Calculated properties

InP, Pb incorporated on the In sublattice, q = +1; PBEsol; isotropic on-site force constant of Pb 9.2 eV/Å²
diamond-cubic Ge (Fd-3m), Pb on Ge's site, neutral; HSE06; isotropic on-site force constant of Pb 11.1 eV/Å²
α-Al2O3, Pb incorporated on the Al sublattice, q = +1; HSE06; Pb self-force constant along the softest principal axis 26.2 eV/Å²; middle eigenvalue of the on-site force-constant matrix of Pb 37.8 eV/Å²; largest eigenvalue of the on-site force-constant matrix of Pb 37.8 eV/Å²
zinc blende Ge0.5Si0.5, Pb incorporated on the Ge sublattice, ordered structure, neutral charge state; HSE06; isotropic on-site force constant of Pb 11.7 eV/Å²
3C-SiC, Pb incorporated on the Si sublattice, uncharged; PBEsol (remark: from a small supercell, whose images affect the defect strongly); isotropic on-site force constant of Pb 22.3 eV/Å²